1. Si/Si0.1875Ge0.8125 on Si0.75Ge0.25(001): HSE06 + spin-orbit coupling conduction band step from the first layer to the second layer 0.455 eV, valence band step from the second layer to the first layer -0.725 eV, calculated energy gap of the first layer 0.961 eV, calculated energy gap of the second layer 0.692 eV
2. Ge (110) covered by W: r²SCAN with HSE06 band edges electron injection barrier 0.49 eV, hole injection barrier 0.16 eV; vs lab value: W on Ge: Schottky barrier for electrons 0.48 eV (300 K)
3. Br in the W matrix (T = 900 K): r²SCAN free energy change per solute atom on segregation from the bulk to grain boundaries -1.821 eV, segregation energy at the most favorable site -3.204 eV, change in crystal volume due to one solute atom 1.502 Å³
4. GaAs0.5P0.4375Sb0.0625/Ge heterojunction on GaAs(110): HSE06 + spin-orbit coupling valence band step from the second layer to the first layer -0.629 eV, calculated energy gap of the first layer 1.475 eV, calculated energy gap of the second layer 0.711 eV